Simulation summary

| compound | space group | system | functional | E_f [eV/atom] | experiment |
|---|---|---|---|---|---|
| NaGe | C2/c | - | r2SCAN+rVV10 | -0.21 | - |
| Tl₂MgF₄ | I4/mmm | - | DFT (PBE) | -2.51 | - |
| calcite-type FeBO₃ | - | - | PBE+U | -2.17 | - |
| Co(SCN)₂ | P1̄ | - | r2SCAN+rVV10 | 0.13 | Co(SCN)2 (C2/m): formation enthalpy 24.2 kcal/mol (298 K, thiocyanate) |
| ordered SbTe₀.₅S₀.₅ | P2₁/m | - | vdW-DF-cx | -0.14 | - |
| CeBr₃ | P6₃/m | - | DFT (r2SCAN) | -2.20 | formation enthalpy -891.4 kJ/mol, or -2.31 eV/atom (298 K) |
| CaCu2Ga | Pnma | - | DFT (r2SCAN) | -0.27 | - |
| Pt₂Pb₃ | P6₃/mmc | - | DFT (r2SCAN) | -0.27 | - |
| BaPd₂Cu₃ | P6/mmm | - | DFT (r2SCAN) | -0.24 | - |
| SrAgSeF | P4/nmm | - | r2SCAN+rVV10 | -2.29 | - |
| Cs₄SnF₆ | Cm | - | r2SCAN+rVV10 | -2.82 | - |
| Cu2NiSnSe4 | C2 | - | r2SCAN+rVV10 | -0.32 | - |
| NaIrGe4 | I4/mcm | no spin | DFT (r2SCAN) | -0.13 | - |
| Y₂O₂(CN₂) | P3̄m1 | - | r2SCAN+rVV10 | -2.44 | - |
| VO2F | Cc | - | r2SCAN+U+rVV10 | -2.40 | - |
| Na₄GeO₄ | P4̄3m | - | DFT (PBEsol) | -1.41 | - |
| Mg₂MnRh₅B₂ | P4/mbm | - | DFT (r2SCAN) | -0.59 | - |
| Lu₃S₄I | Cc | - | DFT (PBE) | -1.84 | - |
| HgCdCoWO6 | P1 | - | r2SCAN+U | -1.39 | - |
| RbTaF₆ | Fm3̄m | - | r2SCAN0 | -3.58 | - |
| LiMg2AlF8 | P312 | - | DFT (r2SCAN) | -3.73 | - |
| perovskite KNiF₃ | Pm3̄m | - | r2SCAN+U | -2.67 | - |
| BaCu₂Se₂ | I4/mmm | - | r2SCANh | -1.10 | - |
| Rb2CuFeCl6 | I4/mmm | - | r2SCANh | -1.56 | - |
| ZnFe₂Se₄ | I4̄ | - | r2SCAN+rVV10 | -0.45 | - |
| Tl₃AgICl₃ | R3m | - | r2SCAN+rVV10 | -0.93 | - |
| AlH₂Cl | C2/m | - | r2SCAN+D4 | -0.49 | - |
| Ti₂CrH₆ | P3̄m1 | - | DFT (PBE) | -0.31 | - |
| ReSbTe | C2/m | - | r2SCAN+rVV10 | 0.11 | - |
| GdAgSi | P-6m2 | - | DFT (r2SCAN) | -0.51 | - |
| Ba3Cr4Mn2As6 | Immm | - | DFT (PBE) | -0.56 | - |
| Na₃PtAu₂ | Cmcm | - | DFT (r2SCAN) | -0.34 | - |